Hg2Cd4S3Se3 in #156 was studied in SOGGA, where its volume equals 26.4 Å³/atom.